Calculations on tetragonal BaNi2As2 (I4/mmm, tetragonal) with r2SCAN+rVV10 yield a volume of 19.8 Å³ per atom.